Calculated properties

When CoPd2Ge7Sb (P1, triclinic) is calculated with DFT (r2SCAN) (remark: doubtful: the cell and its end members may not have kept one structure), the enthalpy of mixing ΔH_mix from the P-1 end members CoPd2Sb8 and CoPd2Ge8 is 10.69 meV/atom. We ran PET-OMat-S (machine-learned potential) on CoPd2GeSb7 (P1, triclinic) (remark: doubtful: the cell and its end members may not have kept one structure) and found that its enthalpy of mixing ΔH_mix from the P-1 end members CoPd2Sb8 and CoPd2Ge8 is 0.183 meV/atom.